Computed values

* hexagonal S₂ScTl in P6₃/mmc: DFT-r2SCAN highest polar longitudinal frequency 367 cm-1
* cubic F₆MoNaTl₂ in Fm-3m: r²SCAN+U and HSE06 highest polar longitudinal frequency 520 cm-1
* tetragonal Ba₂HfSe₄ in I4/mmm: r²SCAN and r²SCAN+rVV10 highest polar longitudinal frequency 283 cm-1
* orthorhombic AuKSe in Cmcm: r²SCAN and r²SCAN+rVV10 highest polar longitudinal frequency 246 cm-1
* rhombohedral AgBS₂ in R3c: DFT-r2SCAN highest polar longitudinal frequency 970 cm-1
* tetragonal Ga₂S₂Se in I4₁md: r²SCAN and r²SCAN+rVV10 highest polar longitudinal frequency 386 cm-1
* CdI2-type GeI₂ in P-3m1: r²SCAN and r²SCAN+rVV10 highest polar longitudinal frequency 188 cm-1
* Na5Tb4Si4O16F in I-4: DFT-r2SCAN highest polar longitudinal frequency 1038 cm-1
* BaCu2(AsO4)2 in P21/c: r²SCAN and HSE06 highest polar longitudinal frequency 880 cm-1
* orthorhombic F₆NaRb₂Ti in Immm: r²SCAN+U and HSE06 highest polar longitudinal frequency 583 cm-1
* monoclinic MgMn₄O₈ in Pc: r²SCAN+U and HSE06 highest polar longitudinal frequency 725 cm-1
* orthorhombic AsK in P2₁2₁2₁: r²SCAN and r²SCAN+rVV10 highest polar longitudinal frequency 217 cm-1
* monoclinic Mn₄NiO₈ in C2/m: r²SCAN+U and HSE06 highest polar longitudinal frequency 723 cm-1
* orthorhombic BaCuScSe₂Te in Cmcm: r²SCAN and r²SCAN+rVV10 highest polar longitudinal frequency 255 cm-1
* rhombohedral B₆BrK₃O₁₀ in R3m: DFT-r2SCAN highest polar longitudinal frequency 1436 cm-1
* AuSbSe in C2/c: r²SCAN and r²SCAN+rVV10 highest polar longitudinal frequency 201 cm-1
* tetragonal Se₂Sn in I-42d: r²SCAN and r²SCAN+rVV10 highest polar longitudinal frequency 253 cm-1
* orthorhombic B₂BaO₆Zn₂ in P2₁2₁2₁: DFT-r2SCAN highest polar longitudinal frequency 1410 cm-1
* monoclinic Ba₄La₂O₁₂RuSb in C2/m: r²SCAN and HSE06 highest polar longitudinal frequency 714 cm-1
* orthorhombic BCsF₄ in Pnma: DFT-r2SCAN highest polar longitudinal frequency 1154 cm-1
* BiNbO4 in I41/a: DFT-r2SCAN highest polar longitudinal frequency 801 cm-1
* PbCuAsO4 in P-1: DFT-r2SCAN highest polar longitudinal frequency 867 cm-1
* LaMg2H7 in P41212: DFT-r2SCAN highest polar longitudinal frequency 1324 cm-1
* tetragonal ordered CaGe₀.₅Si₀.₅N₂ in I-4: DFT-r2SCAN highest polar longitudinal frequency 936 cm-1